Simulation summary

## bare a-HfO<sub>2</sub>, C atom (in C2H5O; bonded to 3 H and C) of reacted EtOH (split into C2H5O (on Hf) and H (on O)), coverage 0.84 per nm²
HSE06 ΔSCF on r2SCAN+rVV10 geometries results
remark: not checked against measurements; one small patch, and a learned potential made the glass; other products may be lower
C 1s core-level shift relative to C bonded to 3 H and C in gas-phase EtOH: -0.51 eV

## dried amorphous SiO2, with strained, exposed Si and 1.4 free OH per nm², C atom (bonded to 2 H, N and C; one of 4 alike) of intact adsorbed Zr(NEtMe)4, coverage 0.69 per nm²
r2SCAN ΔSCF on r2SCAN+rVV10 geometries results
remark: not checked against measurements; one small patch, and a learned potential made the glass; the surface is metastable, as it has a lower form; at best metastable, as a reacted form is lower
C 1s core-level shift (CLS) vs. gas-phase TEMAZ C bonded to 2 H, N and C: 0.41 eV
initial-state part of the C 1s shift (relative to C bonded to 2 H, N and C in gaseous Zr(NEtMe)4): 0.95 eV
final-state (screening) part of the C 1s shift (relative to C bonded to 2 H, N and C in gaseous Zr(NEtMe)4): -0.54 eV